First-principles data

ordered Si0.5Ge0.5 in R3, neutral v(Ge) defect (next to 4 Si), 32-atom supercell, Si-rich conditions by HSE06 hybrid DFT (remark: doubtful: it includes the strain energy of another functional's geometry) → defect formation energy 2.4 eV
(001) nickel germanide surface in P4/nmm, 9.6 Å thick layer by HSEsol+SOC → computed band gap 0.0 eV
Sc2HfCu in P4/mmm, (110) surface, 8.9 Å film by HSEsol+SOC (remark: doubtful: it includes the strain energy of another functional's geometry) → surface energy 1.4 J/m2
InAgPdHf in F-43m, Si(In) defect, 1 out of 8 by HSE06 hybrid DFT → density of states within about 0.4 eV of the Fermi level 0.274 states/eV per atom
GaY4Mg3 in P4/mmm, Ag(Mg) defect (next to 6 Mg and 8 Y), 1 out of 12 by optB88-vdW (remark: doubtful: it includes the strain energy of another functional's geometry) → substitution energy -0.3 eV
(010) Al3Cu2CoZrSc2 surface in Amm2, 22.6 Å thick layer by PET-OMat-S (machine-learned potential) → surface energy 1.4 J/m2
(110) InRuSc surface in I4mm, 4.7 Å thick layer by vdW-DF3-opt1 → work function 4.2 eV
spinel magnesium orthogermanate, Cd(Mg) defect, 1 out of 16 by r2SCAN meta-GGA → computed widest gap near the Fermi level 3.565 eV, computed gap between filled and empty levels 3.565 eV; vs measured: Mg2GeO4 (spinel, Fd-3m): optical gap 5.1 eV (film, spectroscopic ellipsometry)
Hf3S2SeTe3, neutral v(Se) defect in a sheet, 36-atom host supercell by HSE06 hybrid DFT (remark: doubtful: the k-mesh, or the interpolation on it, may be too coarse) → ionization energy 4.5 eV
InAuCo in P3m1 by MACE-MPA-0 (machine-learned potential) (remark: without LO-TO splitting) → top optical phonon 164 cm-1
(001) cotunnite-type manganese(II) fluoride surface in Pnma, 10.3 Å thick layer by GGA-PBEsol (remark: not the ground state) → largest spin moment on one atom 4.310 μB
(010) Cu2MgSiSe3Te surface in Cm, 12.2 Å thick layer by r2SCAN+SOC → surface energy 0.6 J/m2
HfCr2CaO6 in R3, neutral v(Ca) defect, 40-atom host supercell by r2SCAN meta-GGA → net spin moment of the cell 2 μB, largest spin moment on one atom 2.533 μB
Cu3Au-type Pt3Ti, Pb(Ti) defect, 1 out of 8 by GGA-PBEsol → substitution energy 3.1 eV
Bi2CaLi2Na2 in R-3m by HSE06 hybrid DFT → computed widest gap near the Fermi level 0.904 eV, computed gap between filled and empty levels 0.904 eV
NbVMo2Se6Te2 in Imm2 by rev-vdW-DF2 → density of states within about 0.4 eV of the Fermi level 0.462 states/eV per atom, spin polarisation near the Fermi level -8.96 %, largest spin moment on one atom 0.925 μB, energy of mixing from NbMoSe3Te and VMoSe3Te in the Imm2 structure 4.988 meV/atom
(110) NiCrN2 surface in I-42d, 4.5 Å thick layer by r2SCAN meta-GGA (remark: doubtful: it includes the strain energy of another functional's geometry) → surface energy 1.8 J/m2
Mg3Sc4Hf in P4/mmm, (110) surface, 11.4 Å film by HSE06 hybrid DFT → work function 3.4 eV
CoRhAs2P2 in Pc by r2SCAN meta-GGA → volume 15 Å³/atom
InCu6O8Cl in Fm-3m, neutral He(i) defect, 32-atom host supercell by GGA-PBEsol → density of states within about 0.4 eV of the Fermi level 0.461 states/eV per atom
D022 niobium trialuminide in I4/mmm, Re(Nb) defect, 1 out of 9 by r2SCAN+rVV10 → substitution energy 1.5 eV
(10-11) AlGa2La4 surface in R-3m, 8.8 Å thick layer by GGA-PBEsol → surface energy 0.9 J/m2
Ta2Ba3LiO9 in P-3m1, neutral v(Ba) defect (site 1 of 2), 30-atom host supercell by DFT-LDA → density of states within about 0.4 eV of the Fermi level 0.768 states/eV per atom
Al3CuInMg2Ge2 in Amm2 by r2SCAN+SOC → energy of formation -0.1 eV/atom
zirconium diboride in P-3m1, Na(Zr) defect, 1 out of 18 by r2SCAN meta-GGA → lattice constant a 3.166 Å, lattice constant c 3.559 Å, mean distance from the doped site to its 12 nearest neighbours 2.556 Å, change in volume per atom 0.119 %
CoAuF6 in P-1 by HSE12 → largest spin moment on one atom 3.298 μB
Ga3Al2B3P8 in P222 by GGA-PBEsol → energy of formation -0.3 eV/atom
(010) InSeO3F surface in P21/m, 10.2 Å thick layer by r2SCAN+rVV10 → electron affinity 3.9 eV
(100) NiRu4Si5 surface in C2/m, 5.9 Å thick layer by r2SCAN meta-GGA → density of states within about 0.2 eV of the Fermi level 0.618 states/eV per atom
(100) Cu8Au2Si surface in C2/m, 6.3 Å thick layer by GGA-PBEsol → surface energy 1.6 J/m2
YCu3P2 in P-3m1, (11-20) surface, 5.9 Å film by HSE06 hybrid DFT (remark: doubtful) → electron affinity 4.0 eV
InGa5P4As2 in Cm by r2SCAN meta-GGA → volume 22 Å³/atom